Simulation summary

We ran r2SCAN on NiCoZrHf (space group #38) and found that its electronic density of states near the Fermi level (within about 0.2 eV) is 0.790 states/eV per atom and its Fermi-surface average of vF is 2.961 10⁵ m/s. When a neutral Ca-on-Sn antisite defect (Ca_Sn) in SnCa3 (space group #194) (supercell of 24 atoms) is calculated with r2SCAN, the mean radial displacement of the defect's first coordination shell (positive outward) is 0.104 Å and the largest atomic shift in the host crystal is 0.136 Å. We ran HSE03 on the (100) surface of Cu2FeSnS4 (space group I-42m) (10.8 Å film) (remark: not the ground state) and found that its maximum spin magnetic moment on a single atom is 3.561 μB. We ran r2SCAN+rVV10 on a 2D sheet of MoCu2Br6 (space group #148) (thickness 1 layer) and found that its formation energy per atom is -0.66 eV/atom.